{"compound": "CdHgTe₂", "space_group": "P4̄m2", "method": "HSE06", "remark": "doubtful: it includes the strain energy of another functional's geometry", "CdTe–HgTe mixing energy (F4̄3m endmembers as reference) [meV per atom]": 5.960}